{"formula": "Si_C defect near the SiO2/4H-SiC interface, polar-face model 3", "case": "SiC side of interface 1 between Si-face 4H-SiC(0001) and SiO2, depth 3.8 Å, site with bonds to 4 Si", "xc": "TASK", "remark": "one site in one model; shallow levels aren't counted", "favoured charge state with the Fermi energy at the 4H-SiC VBM [e]": 1, "q(EF = EC), 4H-SiC [e]": 0.00}